{"compound": "InPb", "space_group": "R-3m", "system": "using the HgIn cell parameters", "method": "r2SCAN", "computed band gap [eV]": 0.00, "observed": "unstrained InPb (phase not stated): band gap 0 eV (a metal, no gap)"}
{"compound": "LuScTaNbO8", "space_group": "P2", "system": "+4.5% biaxial strain in the (010) plane", "method": "SevenNet-l3i5+D3(BJ) (machine-learned potential)", "atomic volume [Å^3/atom]": 12.7}